Calculated properties

[HSE06] Sc2MnCdC in P4/mmm, in the Sc2MnAuC lattice: spin polarization near the Fermi level = 24.47 %, maximum site-projected spin moment = 3.209 μ_B